Calculated properties

AlGa3In3YN8 [Pm, no. 6] by GGA-PBE → hole effective mass (harmonic mean over directions) 0.327 m_e, energy of mixing ΔE_mix (reference states: In4Ga3AlN8 and Y4Ga3AlN8, both in space group Pm) 6.508 meV/atom
InAlNSb [P3m1], neutral Sb-on-Al antisite, 36-atom cell, from the pure elements by GGA-PBEsol (remark: doubtful) → energy of formation 2.05 eV